Computed values

Within HSE06, Ge on Zn's site in zinc-blende ZnSe [F-43m] (net spin 1 μB at charge +1 and 0 μB at charge 0) is found to have a transition level above valence band (+1/0) of 1.30 eV and a transition level below conduction band (+1/0) of 1.12 eV.
A Rh dopant on a Ba site in tetragonal perovskite barium titanate was studied in DD-RSH-CAM (remark: the perfect host is probably unstable at 0 K; less sure for a partly filled d or f shell), where its transition level above valence band (0/-1) equals 3.25 eV and its transition level below conduction band (0/-1) equals 1.06 eV.
Ni on B's site in BN [F-43m] (net spin 2 μB at charge -1 and 1 μB at charge -2) was studied in HSE06, where its transition level above valence band (-1/-2) equals 5.12 eV and its transition level below conduction band (-1/-2) equals 0.67 eV.
Within HSE06, a pair made of Li at an interstitial site and a La dopant on a Hf site in monoclinic hafnium oxide (lowest-energy configuration for each charge state) (remark: not checked against measurements) is found to have a transition level above valence band (+1/0) of 0.63 eV, a pressure coefficient of the transition level's height above the valence band (+1/0) of -9 meV/GPa and a pressure coefficient of the transition level's depth below the conduction band (+1/0) of 9 meV/GPa.